Calculated properties

quartz (silica) (P3221), defect pair of Hf incorporated on the Si sublattice and an O interstitial, charge -1, C1 symmetry
functional: PBEsol at r2SCAN's lattice
O-Si bond distance at the defect site: 1.787 Å

bare, unpassivated (001) surface of the C54 polymorph of TiSi2, O atom (bonded to Si and Ti of the surface) of adsorbed atomic O, coverage 0.64 per nm²
functional: r2SCAN+rVV10
remark: the thin slab distorts; the surface is metastable, as it has a lower form
length of the O-Si bond to the substrate: 1.67 Å
length of the O-Ti bond to the substrate: 1.88 Å
vertical position with respect to the top non-H surface atom prior to adsorption: 1.1 Å

zinc-blende SiGe (F-43m), defect pair of interstitial F and interstitial O, an ordered alloy, charge -1, Cs symmetry
functional: HSE06 at r2SCAN's lattice
remark: the defect has a further local mode, which wasn't calculated
length of the O–Si bond at the defect center in a supercell of 64 lattice sites with single-k-point sampling: 1.627 Å
length of the F–Si bond at the defect center in a supercell of 64 lattice sites with single-k-point sampling: 1.778 Å

4H-SiC(0001) with each outermost Si capped by one OH, surface O atom (bonded to Si; accepting an H bond from N, accepting 2 H bonds from O; level with the adsorbate-free surface's top heavy atom) beside reacted Zr(NMe2)4 (turned into C8H26N4Zr (with H2 from the slab, on O)), coverage 1.02 per nm²
functional: r2SCAN+rVV10
remark: an idealized termination; other products may be lower
bond distance R(O–Si): 1.60 Å
d_min(H···A) for H-bonds accepted from O: 1.82 Å
acceptor···H separation in the H bond accepted from N–H: 1.65 Å

beta-Si3N4 (P63/m), Hf on Si's site next to interstitial O, charge -2, C1 but nearly Cs symmetry
functional: r²SCAN
O-Si bond distance at the defect site: 1.623 Å
net μ_spin: 0 μ_B

chlorine-passivated Si(100)-2×1 surface with a single Cl on every dimer atom, O atom (bonded to 2 Si of the surface) of reacted H2O2 (split into H2O (with no bond to the surface) and O (on Si)), coverage 0.85 per nm²
functional: r2SCAN+rVV10
remark: other products may be lower
length of the O-Si bond to the substrate: 1.63 Å
vertical position with respect to the top non-H surface atom prior to adsorption: -1.4 Å